Within r2SCAN on HSE06 geometries, the Al_Zr–W_Hf center in ordered Hf0.5Zr0.5O2 (Pc, #7) (polar orthorhombic phase, Hf and Zr in alternate (001) planes, charge +2, spin 1/2, about C1 symmetry, nucleus: Zr with 7 O at 2.05 to 2.53 Å, 2.53 Å from the atom with the most spin) (remark: the isotropic part lacks core polarization; in a test radical the isotropic part was over 25% off the all-electron value) is found to have an anisotropic component (A∥ − A_iso)/2 of the ⁹¹Zr hyperfine tensor of -0.74 MHz.